We ran r²SCAN on orthorhombic MgNi<sub>2</sub>Sn<sub>2</sub> (001) (Pmmn) (outermost layer half a layer of Ni, subsurface Sn and, on the other side, outermost layer half a layer of Ni, subsurface MgSn) and found that its average surface formation energy is 1.24 J/m^2 and its mean tensile surface stress averaged over in-plane directions is 0.1 N/m.
We ran r2SCAN+rVV10 on rhombohedral HgIn<sub>4</sub>As<sub>4</sub>Se (10-11) (R3m) (outermost layer half a layer of In, subsurface Se and, on the other side, outermost layer half a layer of In, subsurface As and Hg) and found that its average surface formation energy is 0.78 J/m^2 and its mean tensile surface stress averaged over in-plane directions is 0.8 N/m.
When the (10-10) surface of NbGe2 (P6222) (ending in Nb over 2 Ge and, on the other side, ending in 2 Ge over Ge) is calculated with r²SCAN, the average surface formation energy is 1.69 J/m^2 and the mean tensile surface stress averaged over in-plane directions is 1.4 N/m.
When the (20-1) surface of Cr5S8 (C2/m) (ending in 3 S over S and, on the other side, ending in Cr over 3 S) is calculated with r²SCAN, the average surface formation energy is 0.70 J/m^2 and the mean tensile surface stress averaged over in-plane directions is 0.5 N/m.
We ran r²SCAN on hexagonal LaCuIn (0001) (P-62m) (outermost layer Cu<sub>2</sub>In<sub>3</sub>, subsurface La<sub>3</sub>Cu and, on the other side, outermost layer La<sub>3</sub>Cu, subsurface Cu<sub>2</sub>In<sub>3</sub>) and found that its average surface formation energy is 1.20 J/m^2 and its mean tensile surface stress averaged over in-plane directions is 1.1 N/m.
We ran r²SCAN on tetragonal palladium dioxide (310) (P4<sub>2</sub>/mnm) (outermost layer O, subsurface half a layer of Pd, O, O, O and 2 Pd and, on the other side, outermost layer O, subsurface half a layer of Pd, O and O) and found that its average surface formation energy is 1.32 J/m^2 and its mean tensile surface stress averaged over in-plane directions is 1.8 N/m.
When cubic Co<sub>3</sub>Ni (100) (Pm-3m) (outermost layer CoNi, subsurface 2 Co and, on the other side, outermost layer 2 Co, subsurface CoNi) is calculated with r²SCAN, the average surface formation energy is 2.51 J/m^2 and the mean tensile surface stress averaged over in-plane directions is 1.8 N/m.
When orthorhombic Zr<sub>3</sub>AlC (010) (Cmcm) (outermost layer 2 Al, subsurface 2 Zr and, on the other side, outermost layer 2 Zr, subsurface Zr) is calculated with r²SCAN, the average surface formation energy is 1.96 J/m^2 and the mean tensile surface stress averaged over in-plane directions is 1.5 N/m.
We ran r²SCAN on orthorhombic Ca<sub>3</sub>Ga<sub>3</sub>Al<sub>2</sub> (001) (Cmcm) (outermost layer Ca, subsurface Al and, on the other side, outermost layer CaGa, subsurface Ca) and found that its average surface formation energy is 0.88 J/m^2 and its mean tensile surface stress averaged over in-plane directions is 0.5 N/m.
We ran r²SCAN on tetragonal CaIrGe<sub>3</sub> (001) (I4mm) (outermost layer half a layer of Ca, subsurface Ge and, on the other side, outermost layer half a layer of Ca, subsurface Ir) and found that its average surface formation energy is 1.35 J/m^2 and its mean tensile surface stress averaged over in-plane directions is 0.7 N/m.
When the (110) surface of CaZnO2 (Pna21) (ending in O over Ca and Ca and, on the other side, ending in Ca over O and Zn) is calculated with r²SCAN, the average surface formation energy is 0.98 J/m^2, the height of occupied surface states above the valence-band maximum (VBM) is 0.14 eV, the depth of empty surface states below the conduction band minimum is 0.20 eV and the mean tensile surface stress averaged over in-plane directions is 0.8 N/m.
When rhombohedral Nb<sub>2</sub>W<sub>3</sub>Mo<sub>2</sub> (0001) (R-3m) (outermost layer Mo, subsurface W and, on the other side, outermost layer Nb, subsurface W) is calculated with r²SCAN, the average surface formation energy is 3.45 J/m^2 and the mean tensile surface stress averaged over in-plane directions is 2.8 N/m.
We ran r²SCAN on the (100) surface of BaAu3Ge (P4/nmm) (ending in BaAuGe over 2 Au and, on the other side, ending in 2 Au over BaAuGe) and found that its average surface formation energy is 0.64 J/m^2 and its mean tensile surface stress averaged over in-plane directions is 0.9 N/m.
We ran r²SCAN on tetragonal WBe<sub>12</sub> (101) (I4/mmm) (outermost layer Be, subsurface 4 Be and, on the other side, outermost layer Be, subsurface WBe<sub>4</sub>) and found that its average surface formation energy is 2.36 J/m^2 and its mean tensile surface stress averaged over in-plane directions is 1.9 N/m.
When the (10-11) surface of Ag7ZnF12 (R-3) (ending in Ag over F and, on the other side, ending in F over F and AgF) is calculated with r²SCAN, the average surface formation energy is 0.25 J/m^2 and the mean tensile surface stress averaged over in-plane directions is 0.0 N/m.
When hexagonal LiSmGe (11-21) (P-62m) (outermost layer 2 Ge, subsurface 2 Sm and, on the other side, outermost layer Li, subsurface Ge) is calculated with r²SCAN, the average surface formation energy is 1.09 J/m^2 and the mean tensile surface stress averaged over in-plane directions is 0.2 N/m.
We ran r²SCAN on a (001) slab of Fe2DySiC (Cmcm) (DySi termination above Fe and, on the other side, Fe termination above C) and found that its average surface formation energy is 2.44 J/m^2 and its mean tensile surface stress averaged over in-plane directions is 1.1 N/m.
We ran r²SCAN on monoclinic SrCaLaBiO<sub>6</sub> (10-1) (Pc) (outermost layer O, subsurface O and O) and found that its average surface formation energy is 1.14 J/m^2 and its mean tensile surface stress averaged over in-plane directions is 1.1 N/m.
When the (110) surface of kappa-Co3AlC (Pm-3m) (ending in 2 Co over CoAlC and, on the other side, ending in CoAlC over 2 Co) is calculated with r²SCAN, the average surface formation energy is 2.51 J/m^2 and the mean tensile surface stress averaged over in-plane directions is 2.8 N/m.
When the (021) surface of LiBS2O8 (Pc) (ending in half a plane of O over O, O (out of 3 O) and 2 O and, on the other side, ending in 2 O (out of 3 O) over half a plane of O and O) is calculated with r²SCAN, the average surface formation energy is 0.43 J/m^2, the height of occupied surface states above the valence-band maximum (VBM) is 2.41 eV, the depth of empty surface states below the conduction band minimum is 1.21 eV and the mean tensile surface stress averaged over in-plane directions is -0.1 N/m.
When hexagonal Y<sub>3</sub>Mg<sub>3</sub>Ir<sub>2</sub>Pd (0001) (P-62m) (outermost layer Mg<sub>3</sub>Ir<sub>2</sub>, subsurface Y<sub>3</sub>Pd and, on the other side, outermost layer Y<sub>3</sub>Pd, subsurface Mg<sub>3</sub>Ir<sub>2</sub>) is calculated with r²SCAN, the average surface formation energy is 1.28 J/m^2 and the mean tensile surface stress averaged over in-plane directions is 1.3 N/m.
When monoclinic Zn<sub>2</sub>Si<sub>2</sub>SbAs<sub>3</sub> (11-1) (C2) (outermost layer ZnSiSbAs, subsurface ZnAs and, on the other side, outermost layer SiAs, subsurface ZnAs) is calculated with r²SCAN, the average surface formation energy is 0.70 J/m^2, the depth of empty surface states below the conduction band minimum is 0.55 eV and the mean tensile surface stress averaged over in-plane directions is 0.8 N/m.
We ran r²SCAN on tetragonal Sr<sub>2</sub>Pd<sub>3</sub>CuSn<sub>4</sub> (100) (P-4m2) (outermost layer SrPd<sub>2</sub>Sn<sub>2</sub>, subsurface SrPdCuSn<sub>2</sub> and, on the other side, outermost layer SrPdCuSn<sub>2</sub>, subsurface SrPd<sub>2</sub>Sn<sub>2</sub>) and found that its average surface formation energy is 0.87 J/m^2 and its mean tensile surface stress averaged over in-plane directions is 1.2 N/m.
We ran r²SCAN on hexagonal diiron silicide (11-20) (P-62m) (outermost layer Fe, subsurface 2 Fe and, on the other side, outermost layer 2 Fe, subsurface 3 Si) and found that its average surface formation energy is 2.30 J/m^2 and its mean tensile surface stress averaged over in-plane directions is 0.7 N/m.